Simulation summary

r2SCAN predicts that Pt5PbSi (space group P4/mmm) has a R(450 nm) of 63 %, a R(550 nm) of 62 %, a R(633 nm) of 63 % and a R(650 nm) of 64 %.
r2SCAN predicts that strontium rhodium palladium germanide (Sr₂Rh₃PdGe₄) (space group No. 115) has a R(450 nm) of 44 %, a R(550 nm) of 52 %, a R(633 nm) of 63 % and a R(650 nm) of 66 %.
r2SCAN gives Ca3Pd12Bi (space group P4/mmm) a R(450 nm) of 52 %, a R(550 nm) of 55 %, a R(633 nm) of 57 % and a R(650 nm) of 57 %.
r2SCAN gives intermetallic CaNiCu (space group No. 74) a R(450 nm) of 56 %, a R(550 nm) of 59 %, a R(633 nm) of 63 % and a R(650 nm) of 64 %.
r2SCAN predicts that RhIrGa2 (space group P4/mmm) has a R(450 nm) of 48 %, a R(550 nm) of 47 %, a R(633 nm) of 47 % and a R(650 nm) of 46 %.
r2SCAN gives terbium nickel germanide (TbNiGe₂) (space group No. 63) a R(450 nm) of 48 %, a R(550 nm) of 46 %, a R(633 nm) of 50 % and a R(650 nm) of 50 %.
r2SCAN predicts that intermetallic YRh₄CuGa₂ (space group No. 123) has a R(450 nm) of 49 %, a R(550 nm) of 55 %, a R(633 nm) of 52 % and a R(650 nm) of 52 %.
r2SCAN gives intermetallic Sc₃Mg₃PdPt₂ (space group No. 189) a R(450 nm) of 49 %, a R(550 nm) of 60 %, a R(633 nm) of 63 % and a R(650 nm) of 63 %.
r2SCAN+rVV10 predicts that Sr3PdAs4 (space group Immm) has a R(450 nm) of 33 %, a R(550 nm) of 32 %, a R(633 nm) of 33 % and a R(650 nm) of 33 %.
r2SCAN+rVV10 predicts that SeTeTi (space group No. 12) has a R(450 nm) of 33 %, a R(550 nm) of 32 %, a R(633 nm) of 38 % and a R(650 nm) of 40 %.
r2SCAN predicts that intermetallic Ti₃MoGa (space group No. 63) has a R(450 nm) of 56 %, a R(550 nm) of 58 %, a R(633 nm) of 59 % and a R(650 nm) of 60 %.
r2SCAN gives intermetallic Ba₃Au₄Al₄ (space group No. 217) a R(450 nm) of 50 %, a R(550 nm) of 53 %, a R(633 nm) of 54 % and a R(650 nm) of 56 %.